Calculated properties

SiH2 adsorbed on Ru/Si-terminated CsCl-type RuSi(110)
functional: rev-vdW-DF2
remark: this method missed its lab check
E_f (vs. SiH4(g), H2(g)): -0.82 eV

cyclo-CCCHCHCH adsorbed on the Al/Sc-terminated Al3Sc(111) surface
functional: rev-vdW-DF2
remark: this method missed its lab check
E_f (vs. CH4(g), H2(g)): 5.21 eV

CH2CH adsorbed on the Si-terminated TiSi(210) surface (b < c < a)
functional: optB88-vdW//rev-vdW-DF2
remark: the same calculation in rev-vdW-DF2 missed its lab check
E_f (vs. CH4(g), H2(g)): 1.67 eV

Rh(cyclo[C(CHCH3)CHCHCHCH])(chd) adsorbed on Rh(111), chd: 1,3-cyclohexadiene
functional: rev-vdW-DF2
remark: this method missed its lab check
E_f [reference phases: Rh(s), CH4(g), H2(g)]: 10.59 eV

Rh(CH3NC(CH3)NCH2)(CO)2 surface species on the Al/Rh-terminated (110) facet of RhAl
functional: RPBE//rev-vdW-DF2
remark: the same calculation in rev-vdW-DF2 missed its lab check; some starts fell apart, so it may be short-lived
formation energy relative to Rh(s), CH4(g), NH3(g), H2O(g) and H2(g): 9.17 eV

CH3O/IrAl(110) with mixed Al/Ir termination
functional: rev-vdW-DF2
remark: this method missed its lab check
reaction energy to form it from the gases CH4, H2O and H2: 0.32 eV

Al(C2H5)2/NiAl(110) with mixed Al/Ni termination
functional: RPBE//rev-vdW-DF2
remark: the same calculation in rev-vdW-DF2 missed its lab check
E_f [reference phases: Al(s), CH4(g), H2(g)]: 2.72 eV

chain-C6 adsorbed on Si-terminated tetragonal MoSi2(112), chain-C6: a chain of bare carbon atoms
functional: RPBE//rev-vdW-DF2
remark: the same calculation in rev-vdW-DF2 missed its lab check
E_f (vs. CH4(g), H2(g)): 11.87 eV